First-principles data

dissociation of adsorbed CO into C* and O* on Mo(110) by harmonic transition-state theory on RPBE//rev-vdW-DF2 -> log10(k_f/s⁻¹) at 200 °C 1.8, log10(k_f/s⁻¹) at 300 °C 3.6, log10(k_f/s⁻¹) at 400 °C 4.9, log10 of the backward rate constant in site⁻¹ s⁻¹ at 300 °C and unit coverages -7.8, log10 of the fraction of gas-phase collisions with the surface that lead to reaction at 300 °C -0.2
reaction Ru(EtCp)(dmpd)* → Ru(dmpd)* + (EtCp)* on Ru(0001) precovered with 5.0 O per nm², 1.59 nm² cell, dmpd: 2,4-dimethylpentadienyl by harmonic transition-state theory on rev-vdW-DF2 (remark: this method missed its lab check on clean surfaces' barriers; the saddle is mainly another motion than the bond's breaking; may be too fast, as any rise to the separated fragments isn't counted) -> log10(k_f/s⁻¹) at 200 °C -6.4, log10(k_f/s⁻¹) at 300 °C -3.0, log10(k_f/s⁻¹) at 400 °C -0.6, log10 γ (reaction probability per gas-phase collision with the surface, no blocking by the layer, 300 °C) -7.2
dissociation of adsorbed N2 into 2 adsorbed N atoms on Ir(211) by harmonic transition-state theory on rev-vdW-DF2 (remark: this method missed its lab check on barriers; a much lower path may exist) -> log10(k_f/s⁻¹) at 200 °C -3.9, log10(k_f/s⁻¹) at 300 °C -1.3, log10(k_f/s⁻¹) at 400 °C 0.6, log10 of the backward rate constant in site⁻¹ s⁻¹ at 300 °C and unit coverages -3.0, log10 of the fraction of gas-phase collisions with the surface that lead to reaction at 300 °C -8.3
surface reaction CH2CHCH_ads → C2H2_ads + CH2_ads on NiSi2(111), Si termination by harmonic transition-state theory on r2SCAN+rVV10//rev-vdW-DF2 (remark: the same calculation in rev-vdW-DF2 missed its lab check on barriers) -> log10(k_f/s⁻¹) at 200 °C -8.9, log10(k_f/s⁻¹) at 300 °C -5.0, log10(k_f/s⁻¹) at 400 °C -2.3, log10 of the backward rate constant in site⁻¹ s⁻¹ at 300 °C and unit coverages 3.6
surface reaction Rh(CH2CHCH2)3(ads) + O(ads) → Rh(CH2CHCH2)2(ads) + CH2CHCH2O(ads) on Rh(111) bearing 5.1 preadsorbed O per nm², simulation cell of 1.57 nm² in the surface plane by harmonic transition-state theory on optB88-vdW//rev-vdW-DF2 (remark: the same calculation in rev-vdW-DF2 missed its lab check on clean surfaces' barriers; the barrier may be too high, as the path starts above the reactants' lowest state; the barrier may be too low, as DFT didn't follow the whole path; DFT didn't follow the whole path; may be too fast, as any rise to the separated fragments isn't counted) -> log10 of the forward rate constant in site⁻¹ s⁻¹ at 200 °C and unit coverages -8.5, log10 of the forward rate constant in site⁻¹ s⁻¹ at 300 °C and unit coverages -4.8, log10 of the forward rate constant in site⁻¹ s⁻¹ at 400 °C and unit coverages -2.2